| Compound | Symmetry | Case | Theory | D(E) averaged from about 0.4 eV below to about 0.4 eV above E$_{F}$ [states/eV per atom] |
|---|---|---|---|---|
| Y$_{4}$CuSeS$_{2}$ | No. 10 | - | HISS | 0.423 |
| Ba$_{4}$Au$_{5}$Ge$_{3}$ | No. 8 | V$_{Ge}^{×}$ defect (next to 3 Au), simulation box of 36 atoms | PBEsol | 0.424 |
| ScTiNi | No. 189 | - | AM05 | 0.922 |
| VWN2 | P3m1 | neutral W vacancy (site 3 of 3), 48-atom cell | vdW-DF-C09 | 0.362 |